Simulation summary

* MnAlB (space group C2/m): r2SCAN second-order elastic constant C44 142 GPa, second-order elastic constant C55 171 GPa, second-order elastic constant C66 132 GPa, second-order elastic constant C15 -9.8 GPa, second-order elastic constant C25 0.3 GPa, second-order elastic constant C35 -18.0 GPa
* Sr₄Mg₃In (space group P4/mmm): r2SCAN density of states at the Fermi level 0.79 per eV per atom
* ScAu₄In (space group C2/m): HSE06 calculated E_gap 0.00 eV
* KCdAsO4 (space group R-3): r2SCAN average electron effective mass 0.46 m_0
* RbInP₂Se₇ (space group C2): HSE06 calculated smallest direct gap 2.16 eV, bandgap calculated with spin–orbit coupling (SOC) 2.12 eV
* C₅H₆BrNO₄S (space group P2₁/c): HSE06 calculated E_gap 4.31 eV
* RbCu2H3Se2O10 (space group C2/m): r²SCAN+U mean atomic volume 11.9 A^3/atom
* SrCa₂SnBr₈ (space group P2/m): r²SCAN+rVV10 shifted to the HSE06 gap photon energy at which the direct absorption coefficient reaches 1 μm⁻¹ 3.99 eV, calculated excess of the optical onset over the energy gap 0.01 eV, photon energy at which the direct absorption coefficient reaches 10 μm⁻¹ 4.18 eV, α_dir(589 nm) 0.00 per μm, η_max of an ideal 0.5 μm thick solar cell (direct transitions only) 0.0 %
* Sr₂Ag₃Sn₆ (space group P6̄2m): r2SCAN CIELAB lightness 82, a* coordinate in CIELAB color space 6, b* value -2, chroma C* 6
* KPdHfF₇ (space group Pnna): r2SCAN per-atom electron population of the occupied K(3p) states 6.0, occupied K 3p band centre relative to the VBM -10.97 eV, per-atom electron population of the occupied Pd(4d) states 8.3, occupied Pd 4d band centre relative to the VBM -1.45 eV, per-atom electron population of the occupied Hf(5d) states 1.4, occupied Hf 5d band centre relative to the VBM -4.61 eV
* NaV(HPO₄)₂ (space group C2/c): r²SCAN+U net magnetization 0.00 μB per atom
* Rb₃Tl₂AgBr₆ (space group C2/m): r²SCAN+rVV10 mean atoms-in-molecules (AIM) charge on Rb 0.83 e, mean atoms-in-molecules (AIM) charge on Tl 0.66 e, mean atoms-in-molecules (AIM) charge on Ag 0.55 e, mean atoms-in-molecules (AIM) charge on Br -0.73 e